CaNa2I4 in C2/m by PET-MAD-S 1.6 (machine-learned potential) (remark: without LO-TO splitting) -> highest zone-center phonon 193 cm-1
C23H25NO4 in P-1 by r²SCAN+D3(BJ) (remark: without LO-TO splitting) -> highest zone-center phonon 3294 cm-1
Be1 Hg3 S2 Se2 in Cmm2, #35 by PET-MAD-S 1.6 (machine-learned potential) (remark: without LO-TO splitting) -> highest zone-center phonon 523 cm-1
As4 Ga4 In3 P3 in R3m, #160 by PET-OMat-S (machine-learned potential) (remark: without LO-TO splitting) -> highest zone-center phonon 345 cm-1
MgCu2PbSe4 in I-4 by PET-OMAD-S (machine-learned potential) (remark: without LO-TO splitting) -> highest zone-center phonon 272 cm-1
ordered Al0.5Ga0.5 in Cmcm, #63, lattice parameters set to AlSb values by SG4 (remark: without LO-TO splitting) -> highest zone-center phonon 189 cm-1
CaTiH5 in Imma by SevenNet-0 (machine-learned potential) (remark: doubtful: it relaxed to a cell whose proportions differ from the given one's by over 8%; without LO-TO splitting) -> highest zone-center phonon 1802 cm-1
Hg1 Pb1 S1 Te1 in R3m, #160 by PBEsol (remark: without LO-TO splitting) -> highest zone-center phonon 193 cm-1
Ge1 P4 Pb1 Zn2 in I-4, #82 by SevenNet-0 (machine-learned potential) (remark: without LO-TO splitting) -> highest zone-center phonon 311 cm-1
WAg12 in Im-3 by SevenNet-l3i5 (machine-learned potential) (remark: without LO-TO splitting) -> highest zone-center phonon 148 cm-1
Al5Zn in Pmma by MACE-MPA-0 (machine-learned potential) (remark: without LO-TO splitting) -> highest zone-center phonon 273 cm-1
K2AgAuO2 in C2/m by PBEsol (remark: without LO-TO splitting) -> highest zone-center phonon 541 cm-1
manganese molybdenum phosphide (MnMoP2) in P6_3/mmc, #194 by HSE06 (remark: doubtful; without LO-TO splitting) -> highest zone-center phonon 418 cm-1
NaTiHfTe4 in Cm by SevenNet-0 (machine-learned potential) (remark: without LO-TO splitting) -> highest zone-center phonon 182 cm-1
Ag1 F2 H1 in R-3m, #166, biaxially strained by -1% in the (0001) plane by PBEsol (remark: without LO-TO splitting) -> highest zone-center phonon 1586 cm-1
Ca2NiGe2 in C2/m by MACE-MPA-0 (machine-learned potential) (remark: without LO-TO splitting) -> highest zone-center phonon 216 cm-1
Cl4 F1 K2 Ti1 in P4/mmm, #123 by SevenNet-0 (machine-learned potential) (remark: without LO-TO splitting) -> highest zone-center phonon 428 cm-1
Sr2YFeO6 in Fm-3m by PBEsol (remark: without LO-TO splitting) -> highest zone-center phonon 789 cm-1
Ge1 Si5 in P-3m1, #164, ε_[0001] = -1%, uniaxial by r²SCAN (remark: without LO-TO splitting) -> highest zone-center phonon 519 cm-1
cerium cobalt arsenide (CeCoAs2) in P4/nmm, #129 by PET-OMat-S (machine-learned potential) (remark: without LO-TO splitting) -> highest zone-center phonon 256 cm-1
CaTiIrGa intermetallic in F-43m, #216 by PET-OMAD-S (machine-learned potential) (remark: without LO-TO splitting) -> highest zone-center phonon 270 cm-1
cesium copper chromium telluride (Cs2Cu2CrTe4) in C2/m, #12 by PET-OMat-S (machine-learned potential) (remark: without LO-TO splitting) -> highest zone-center phonon 203 cm-1
sodium beryllium arsenide (NaBeAs) in P6_3/mmc, #194, biaxially strained by +1% in the (10-10) plane by PBEsol (remark: without LO-TO splitting) -> highest zone-center phonon 580 cm-1
TiRhCoZn intermetallic in F-43m, #216 by PBEsol (remark: without LO-TO splitting) -> highest zone-center phonon 250 cm-1
gold gallium telluride (Au2GaTe3) in Cc, #9 by MACE-MPA-0 (machine-learned potential) (remark: without LO-TO splitting) -> highest zone-center phonon 178 cm-1
Cr3Fe intermetallic in Pm-3n, #223 by HSEsol (remark: doubtful; without LO-TO splitting) -> highest zone-center phonon 319 cm-1
cesium indium iodide (CsIn4I5) in R-3m, #166 by WC (remark: without LO-TO splitting) -> highest zone-center phonon 101 cm-1
TaCo4Au intermetallic in F-43m, #216 by PBEsol (remark: without LO-TO splitting) -> highest zone-center phonon 393 cm-1
BaAg2SiTe3Se in Cmm2 by MACE-MPA-0+D3(BJ) (machine-learned potential) (remark: without LO-TO splitting) -> highest zone-center phonon 377 cm-1
Ba1 Hf1 N2 O8 in P-3m1, #164 by MACE-MPA-0+D3(BJ) (machine-learned potential) (remark: without LO-TO splitting) -> highest zone-center phonon 948 cm-1
RuGa2Al6 intermetallic in P-62m, #189 by PBEsol (remark: without LO-TO splitting) -> highest zone-center phonon 329 cm-1
MoCr4Zn intermetallic in F-43m, #216 by HSE06 (remark: without LO-TO splitting) -> highest zone-center phonon 384 cm-1